Simulation summary

| Crystal | Symmetry | Functional | Remark | Magnetization M [μB/atom] |
|---|---|---|---|---|
| La2H2TeF2 | #166 | hybrid DFT (HSE06) | - | 0.00 |
| W9Tc11Zn3Si37 | #99 | DFT (r2SCAN) | - | 0.00 |
| Cu8Ni4Fe3AlS16 | #121 | DFT (r2SCAN) | - | 0.00 |
| Ti3N4H | Cm | DFT (r2SCAN) | - | 0.00 |
| ZnGaON | R3m | r²SCAN+rVV10 | - | 0.00 |
| La2NiN | #63 | DFT (r2SCAN) | - | 0.00 |
| Ag3Po | Pmmn | DFT (r2SCAN) | - | 0.00 |
| Ca4Fe14O25 | #155 | r²SCANh | the magnetic order is undecided | 0.47 |
| Be4ON2 | #160 | r²SCAN+rVV10 | - | 0.00 |
| Li2Sr3B26 | #65 | DFT (r2SCAN) | - | 0.00 |
| KVTe2 | C2/m | r²SCAN+rVV10 | the magnetic order is undecided | 0.52 |
| Ta2W2Co2PbSn | #25 | DFT (r2SCAN) | the magnetic order is undecided | 0.00 |